Computed values

At the B2GP-PLYP-D3(BJ)//ωB97X-D3(BJ) level, the gas-phase ion-pair formation e⁻ + SnFBr3 → SnBr3⁺ + F⁻ + e⁻ (remark: not checked against measurements) shows a thermodynamic threshold (T = 0 K) of 9.34 eV.
At the GGA-PBEsol level, a cobalt-on-copper substitution (Co_Cu) in C16 CuAl2 (remark: not checked against measurements) shows a defect relaxation volume of -3.7 Å^3, a slope of the defect formation energy versus biaxial strain in the (001) plane (tensile positive) of 19 meV/% and a ∂E_form/∂ε for [100] uniaxial loading with free lateral relaxation, tensile strain positive of 6 meV/%.
According to r2SCAN with HSE06 band edges + a polaron self-interaction correction, a strontium-on-silicon substitution (Sr_Si) in alpha-Si3N4 (space group P31c) (on the 6c site with 4 N neighbours at a mean 1.74 Å) (remark: a charge may not be stable) has a ZPL of the conduction-band-to-defect transition (initial charge state -1) of 2.96 eV, a Franck–Condon relaxation energy on electron trapping by the -1 charge state of 0.88 eV, a mean phonon energy ħω for electron capture at q = -1 of 91 meV, a lower bound to the Huang-Rhys S factor for electron capture at a centre in charge state -1 of 9.7, a classical barrier for nonradiative electron capture in the -1 charge state of 1.23 eV and an emission linewidth at 300 K for electron capture by the -1 charge state of 0.69 eV.
At the LDA on PBEsol geometries level, Al randomly substituted for Rh in Rh (space group Fm-3m) (2.9 per 100 lattice sites) shows a density of states at the Fermi level of 1.2 states/(eV atom).
According to ωB97M-V//ωB97X-D3(BJ), gaseous GeCl2(NMe3) (name: dichloro(trimethylamine)germanium) (remark: not checked against measurements) has a vertical IE of 8.84 eV, an adiabatic ionization energy of 8.22 eV, an adiabatic electron affinity (anion is a weakly bound complex of fragments) of 0.49 eV and a vertical detachment energy (VDE) of the anion as a loosely bound fragment complex of 1.79 eV.
At the rev-vdW-DF2//r2SCAN+rVV10 level, an atomic F adsorbate on dimer-reconstructed Si(100)-(2×1) carrying one Br per dimer atom (coverage 0.85 per nm²) (remark: not checked against measurements; a bond of the surface opens) shows an E_ads (negative for stable adsorption) of -3.75 eV and an adsorption energy E_ads, with ½ E(F2) as the adsorbate reference of -2.57 eV.
At the r2SCAN+rVV10 level, O-deficient t-Hf0.25Zr0.75O2 (P42/nmc) with 6.25% of O sites vacant and uncompensated (stress-free, one quasi-random Zr24Hf8O60 cell) shows an average effective coordination number of Hf of 6.5, a mean bond distance of Hf to its bonded neighbours of 2.136 Å, an average effective coordination number of Zr of 6.3, a mean bond distance of Zr to its bonded neighbours of 2.155 Å, an average effective coordination number of O of 3.4 and a mean bond distance of O to its bonded neighbours of 2.150 Å.
At the harmonic transition-state theory on RPBE//rev-vdW-DF2 level, Mo(NH3)I_ads → MoI_ads + NH3_ads on Mo2N(001) (β phase, Mo/N surface termination) (remark: the program warned about an electronic state) shows a lg(k_rev/s⁻¹) at 300 °C, site-normalised, unit coverages of 7.9.
At the r2SCAN + spin-orbit coupling + Boltzmann transport with a constant relaxation time level, Ca3Ni4Ga4 (space group I-43m) (r2SCAN structure) (remark: the same calculation in r2SCAN missed its lab check on Hall coefficients for a constant mean free path) shows a low-field ordinary Hall constant at 295 K (positive if hole-like) of -2.66 ×10⁻¹⁰ m³/C.
At the r2SCAN+rVV10 level, initially bare amorphous Al2O3, after adsorbing 2.7 HF per nm² (1.11 nm² cell) (remark: a rebuilt layer, which a real surface needn't reach; one patch of a glass that a learned potential made) shows a Q_Bader (mean) of added F bound to 1 Al of -0.89 e and a mean length of the F-Al bonds formed by added F with Al coordination number 1 of 1.660 Å.
At the r2SCAN+rVV10 level, Hf-substituted wurtzite Al0.75Sc0.25N (cation-site fraction 6.25%) with compensating cation vacancies (cation-site fraction 2.08%) ((0001) film at +1% biaxial strain, one quasi-random Al32Sc12Hf3N48 cell, single domain) (remark: this method missed its lab check) shows a d33,f (clamped film, out-of-plane) of 14.84 pm/V.
According to LAK, CaPb (space group P4/mmm) (r2SCAN structure) (remark: the lattice has imaginary phonons at 295 K in one or more functionals) has a ⟨v_F⟩ of 12.4 ×10⁵ m/s.
At the r2SCAN+rVV10//rev-vdW-DF2 level, SiBr3I* → SiBr3* + I* on the Si-terminated NbSi2(10-12) surface (remark: not checked against measurements) shows a ΔE_rxn (species adsorbed separately) of -1.57 eV.
At the RPBE//rev-vdW-DF2 level, the conversion of adsorbed Hf(NH3)I3 to adsorbed Hf(NH2)(HI)I2 on the Hf/N-terminated HfN(100) surface (remark: the program warned about an electronic state) shows a reaction barrier measured from the adsorbed reactant of 1.52 eV.
According to r2SCAN+rVV10, tetragonal (P42/nmc) Hf0.5Zr0.5O2 with La on 12.5% of the cation sites and compensating vacancies on 3.12% of the O sites (clamped to the polar phase's (001) plane at +2% biaxial strain, in its own lowest orientation, one quasi-random Hf14Zr14La4O62 cell) (remark: the tetragonal cell is distorted, and is tetragonal only on average) has a mass per unit volume of 7.716 g cm⁻³ and an effective frequency of the polar lattice vibrations of 228 cm⁻¹.
At the r²SCAN level, molybdenum interstitial in amorphous SiBCN with 8% hydrogen (charge 0, mean over cells' lowest sites) (remark: the glass is a bond-switching model; the guest binds to a flaw of the glass in some cells) shows a net Bader charge of Mo of 1.25 e and a M_tot of 0 Bohr magnetons.
At the scalar-relativistic Hartree-Fock level, a pair of neutral H and Rh atoms in vacuum (lowest electronic state found, relative to the separate atoms) (remark: not checked against measurements) shows an interatomic potential energy U(r) at r = 0.05 Å of 8507.1 eV, an interatomic potential energy U(r) at r = 0.07 Å of 5318.6 eV, an interatomic potential energy U(r) at r = 0.1 Å of 3102.9 eV, an interatomic potential energy U(r) at r = 0.125 Å of 2146.5 eV, an interatomic potential energy U(r) at r = 0.15 Å of 1556.8 eV and an interatomic potential energy U(r) at r = 0.2 Å of 912.8 eV.
According to PBEsol + Boltzmann transport with a constant mean free path, ZrOsSi (space group Pnma) (r2SCAN structure, axes b < a < c) (remark: not checked against measurements; it has a gap, or nearly one, in some functional, so may be no metal) has a relative resistivity change in a transverse magnetic field (orbital effect, averaged over three axes, B times mean free path of 100 T nm) of 2.2 %, a relative resistivity change in a transverse magnetic field (orbital effect, averaged over three axes, B times mean free path of 1000 T nm) of 100 %, an orbital Δρ/ρ (B ∥ I, three-axis average, Bℓ = 100 T nm) of 0.46 % and an orbital Δρ/ρ (B ∥ I, three-axis average, Bℓ = 1000 T nm) of 9.5 %.
At the HSE06 on r2SCAN+rVV10 geometries level, antipolar orthorhombic (Pbca) HfO2 with Ca on 3.12% of the cation sites and compensating vacancies on 1.56% of the O sites (clamped to the polar phase's (111) plane at -3% biaxial strain, in its own lowest orientation, one quasi-random Hf31CaO63 cell) (remark: not checked against measurements) shows a calculated electronic band gap (counting any defect levels) of 5.5 eV.
At the r2SCAN+rVV10 level, an O atom (bonded to H and C; accepting an H bond from O, donating an H bond to O) of intact adsorbed hexafluoroacetylacetone (enol) on TiN(111), with a full layer of O in the places of the next N, and H on one O in three (coverage 1.08 per nm²) (remark: an idealized termination; a bond of the surface opens) shows an O–H bond length of 0.98 Å, an O–C bond length of 1.36 Å, a H···acceptor distance of the hydrogen bond accepted from O of 1.94 Å, a H···O distance of the donated hydrogen bond of 1.89 Å and a vertical position with respect to the top non-H surface atom prior to adsorption of 2.5 Å.
According to PBEsol (partly with r2SCAN force constants) + T-matrix and Boltzmann transport, a gallium-on-carbon substitution (Ga_C) in 3C-SiC (space group F-43m) (charge +2, 3 unpaired electrons, no free-carrier scattering) (remark: the same calculation in r2SCAN missed its lab check on dopants that give free carriers; the defect's scattering is probably a little low; leaves out scattering by the defect's spin or reorientation; may not be converged in the phonon mesh; from a small supercell, whose images affect the defect strongly) has a defect density required to reduce the lattice thermal conductivity by 10% at 300 K of 2.1e+18 cm^-3 and a defect density required to reduce the lattice thermal conductivity by 50% at 300 K of 5.1e+19 cm^-3.
At the ωB97M-V//ωB97X-D3(BJ) level, the gas-phase dissociative ionization e⁻ + AsH(OH) → AsH + OH⁺ + 2 e⁻ (remark: not checked against measurements) shows a thermodynamic threshold (T = 0 K) of 16.24 eV.
According to r2SCAN+rVV10//rev-vdW-DF2, CH3C-precovered Ir(111) (3.7 CH3C per nm²) with adsorbed Ir(CH2CHCH2)3 (1.61 nm² cell) (remark: the same calculation in rev-vdW-DF2 missed its lab check on clean surfaces; it binds differently on the clean surface) has a change in E_ads with respect to the pristine surface (positive = less strongly bound) of 0.69 eV.
According to r2SCAN+rVV10, polar orthorhombic ZrO2 (space group 29) with cation-site Sc at 12.5% and compensating O vacancies on 3.12% of the O sublattice (stress-free, one quasi-random Zr28Sc4O62 cell) (remark: the polar phase is strongly distorted) has an average effective coordination number of Sc of 6.2, a mean bond distance of Sc to its bonded neighbours of 2.136 Å, an average effective coordination number of Zr of 6.6, a mean bond distance of Zr to its bonded neighbours of 2.139 Å, an average effective coordination number of O of 3.4 and a mean bond distance of O to its bonded neighbours of 2.140 Å.
At the HSE level, near-interfacial V_O defect with one N atom added, a-HfO2 on a-In2O3 (1.3 Å into the amorphous In2O3 from interface 1) (remark: one site in one model; shallow levels aren't counted; includes a wider rearrangement of the stack) shows a lowest-formation-energy charge state across the whole amorphous In2O3 band gap of 4 e.
At the DD-PBE0 on HSE06 geometries level, a chlorine–vacancy defect pair (Cl_O–V_O) in monoclinic ZrO2 (space group P21/c) (charge -2, spin 1/2, on the O site with 4 Zr at a mean 2.21 Å and the O site with 3 Zr at a mean 2.09 Å, about C1 symmetry, nucleus: O with 4 Zr at 2.14 to 2.30 Å, 2.3 Å from the atom with the most spin) shows a ¹⁷O A_iso of -2.52 MHz, a ¹⁷O anisotropic hfi parameter (A∥ − a)/2 of -2.64 MHz and a net spin within the atom's Voronoi cell of 0.035 electrons.
At the PBE0-D3(BJ)//ωB97X-D3(BJ) level, the gas-phase dissociative ionization e⁻ + AlH2(NHMe) → AlH2 + NHMe⁺ (rearranged) + 2 e⁻ (remark: not checked against measurements) shows a thermodynamic threshold (T = 0 K) of 10.21 eV.
At the r2SCAN+rVV10 level, a shorted capacitor of polar (Pca21) Hf0.5Zr0.5O2 (001) between W(110) electrodes (8 cation planes thick, ordered alloy, bcc W strained to fit the film, abrupt single-domain model, polarization counted from cubic fluorite, with 1/2 H added for each outermost cation at its top interface, polarized toward the top interface, planes counted from the interface that the polarization points away from) (remark: not checked against measurements) shows a mean QTAIM charge of the cations in cation plane 7 of 2.66 e and a mean QTAIM charge of the cations in cation plane 8 of 2.35 e.
According to r2SCAN+rVV10, HBr adsorbed on unsupported graphene (coverage 0.77 per nm², intact) has a closest nonbonded contact between adsorbate H and surface C of 2.46 Å and a largest change in Br-H bond length on adsorption of 0.006 Å.
According to r2SCAN+rVV10//rev-vdW-DF2, *CH3F → *CH3 + *F on the Al/Ni-terminated NiAl(110) facet (remark: the same calculation in rev-vdW-DF2 missed its lab check) has a reaction barrier measured from the adsorbed reactant of 0.74 eV and a transition-state level on the energy profile, with the gas-phase reactant as zero of 0.44 eV.
At the r2SCAN-D4//ωB97X-D3(BJ) level, the gas-phase dissociative electron attachment e⁻ + LaCl2(OiPr) → LaCl(OiPr) + Cl⁻ (remark: not checked against measurements) shows a thermodynamic threshold (T = 0 K) of 1.67 eV.
At the LAK on r2SCAN geometries level, an O atom (bonded to 1 In and 3 Zn at 1.96 to 2.12 Å) in amorphous In-Zn oxide (In:Zn = 1:1) (defect-free, quenched sample 3) (remark: such values missed their lab check; a learned potential made the glass; the sign means little, as η is near 1) shows a ¹⁷O quadrupolar coupling constant C_Q of -1.99 MHz.